Calculated properties

With r2SCAN+rVV10, we obtain for monoclinic SnAuSbTe3 [P21/m] a me* of 0.22 m0. With r2SCAN+rVV10, we obtain for triclinic Tl2IF5 [P-1] a me* of 0.78 m0. With r2SCAN+rVV10, we obtain for Tl3Tb2YTe6 [C2/m] a me* of 0.58 m0. With r2SCAN, we obtain for BiPtF7 [P21/c] a me* of 1.80 m0. Calculations on orthorhombic HfBeRb2Se4 [Fddd] with r2SCAN+rVV10 yield a me* of 1.10 m0. Calculations on monoclinic Sr2K2TeO6 [C2/m] with r2SCAN yield a me* of 0.53 m0. Calculations on triclinic C20H14N4O4 [P-1] with r2SCAN+rVV10 yield a me* of 2.90 m0. Calculations on LiAlGeS4 [I-4] with r2SCAN yield a me* of 0.80 m0. With r2SCAN+rVV10, we obtain for triclinic C12H10BrCuN6 [P-1] a me* of 2.20 m0. Calculations on monoclinic C7H6O3S [P21/c] with r2SCAN+rVV10 yield a me* of 9.10 m0. Calculations on monoclinic SnCaBa2Te4 [P2/m] with r2SCAN+rVV10 yield a me* of 0.42 m0. With r2SCAN, we obtain for monoclinic InBiNa4O6 [C2] a me* of 0.41 m0.